Calculated properties

At the PBEsol on rescaled r²SCAN geometries level, cleavage through a sheet of V on Al sites in the (111) plane of Al (space group Fm-3m) (3.63 V per nm² or 1 per 4 primitive cells of the plane, neutral cell, cut between atomic planes 2.30 Å apart) (remark: the same calculation in r2SCAN missed its lab check; may be of another magnetic state) shows a change in relaxed cleavage energy per vanadium atom (energy of segregation from the crystal to the cleaved surface, negative means embrittlement) of 0.51 eV and a relative change in relaxed W_sep vs. the pure crystal of 15.1 %.